Computed values

Q: What does r2SCAN+rVV10 give for Fr2HBr (R-3m)?
A: The electron mass (in the ab plane) is 0.44 m_e and the electron mass (along c) is 0.51 m_e.

Task: estimate the DFT (r2SCAN) result for VCo2Ga3 (P4/mmm).
Answer: width of hyperbolic range 0.00 eV and mean interband ε2 from 800 to 2500 nm 36